First-principles data

aluminium (Al) (Fm-3m, no. 225), Ar_{i}, Ar takes a site of Al and pushes that atom out, under 1 bar of Ar, if no compound forms
functional: PBEsol on rescaled r²SCAN geometries
remark: not checked against measurements; the small cell strains the interstitial, raising its energy
log10 of the solubility in Ar atoms per host atom (100 °C): -104.0
log10 of the solubility in Ar atoms per host atom (400 °C): -60.1
log10 of the solubility in Ar atoms per host atom (800 °C): -39.7

dinickel silicide (Ni2Si) (Pnma, no. 62), Ar_{i}, Ar takes a site of Si and pushes that atom out, under 1 bar of Ar, if no compound forms
functional: r²SCAN+rVV10 on rescaled r²SCAN geometries
remark: not checked against measurements; the whole cell distorts with the interstitial, so it may depend much on the cell's size; the small cell strains the interstitial, raising its energy
log10 of the solubility in Ar atoms per host atom (100 °C): -157.8
log10 of the solubility in Ar atoms per host atom (400 °C): -90.5
log10 of the solubility in Ar atoms per host atom (800 °C): -59.2